Calculated properties

With vdW-DF, we obtain for Zr$_8$Co$_2$N (#12) (remark: doubtful: it includes the strain energy of another functional's geometry) a formation energy of -0.52 eV per atom.
Calculations on Cs2N3Cl (P4/mbm) with DFT-r2SCAN yield a formation energy of -0.90 eV per atom.
With rev-vdW-DF2, we obtain for Si$_3$Te$_4$ (#166) a formation energy of 0.08 eV per atom.
With SCAN+rVV10, we obtain for potassium dititanate (#12) a formation energy of -3.01 eV per atom.
With DFT-r2SCAN, we obtain for GaAl3BN5 (Cm) a formation energy of -1.24 eV per atom.
Calculations on Au$_4$AgIn (#65) with SG4 yield a formation energy of -0.09 eV per atom.
With PET-MAD-S 1.6 (machine-learned potential), we obtain for Ti$_4$ZrC$_2$Se (#187) a formation energy of -0.87 eV per atom.
Calculations on B$_6$AlPSb$_6$ (#44) with DFT-r2SCAN yield a formation energy of 0.20 eV per atom.
With vdW-DF-cx, we obtain for AgIn2F7 (R-3m) a formation energy of -2.23 eV per atom.
Calculations on Ni2Pd4Au3In3 (P3m1) with DFT (LDA) (remark: doubtful: it includes the strain energy of another functional's geometry) yield a formation energy of -0.23 eV per atom.
Calculations on Tl$_3$Bi (#194) with mBEEF (remark: doubtful: it includes the strain energy of another functional's geometry) yield a formation energy of 0.02 eV per atom.
Calculations on Cd3Mg2S3Te2 (I-4m2) with PET-OMAD-S (machine-learned potential) yield a formation energy of -0.74 eV per atom.
With DFT-HSE06, we obtain for Zr$_4$N$_2$SbS (#187) a formation energy of -1.50 eV per atom.
With DFT-HSE06, we obtain for ZnAl$_5$ (#65) (remark: doubtful: it includes the strain energy of another functional's geometry) a formation energy of 0.03 eV per atom.
With DFT-PBEsol, we obtain for Li$_2$BeSiTe$_4$ (#1) a formation energy of -0.36 eV per atom.
Calculations on Rb$_2$ScSbSe$_4$ (#10) with DFT-PBEsol yield a formation energy of -1.14 eV per atom.
Experiment gives V2N (P-31m) a formation enthalpy of -264.5 kJ/mol, or -0.9138 eV/atom (298 K). With SevenNet-l3i5 (machine-learned potential), we obtain for divanadium nitride (#136) a formation energy of -0.97 eV per atom.
Calculations on CuGeSbSe (#160) with MACE-MPA-0 (machine-learned potential) yield a formation energy of -0.11 eV per atom.
Calculations on Ca$_2$Ir$_4$ZnSi$_3$ (#115) with TM yield a formation energy of -0.75 eV per atom.
With DFT (LDA), we obtain for MgHg2Te3 (Imm2) a formation energy of -0.38 eV per atom.
With BEEF-vdW, we obtain for Hf$_4$ZnIn$_3$ (#139) a formation energy of -0.10 eV per atom.
Calculations on Ba5P4 (Cmce) with DFT-PBEsol yield a formation energy of -1.08 eV per atom.
Calculations on KAlTe$_2$ (#71) with PBEsol+D3 (remark: doubtful: it includes the strain energy of another functional's geometry) yield a formation energy of -0.68 eV per atom.
With DFT-PBEsol, we obtain for HgScAlSe$_2$Te$_2$ (#5) a formation energy of -0.65 eV per atom.